Computed values

Formula  Symmetry  Case  Theory  Remark  Highest optical phonon frequency at Γ [cm^-1]
NbTl₃O₄  Imm2, orthorhombic  at 2 GPa  r²SCAN  without LO-TO splitting  837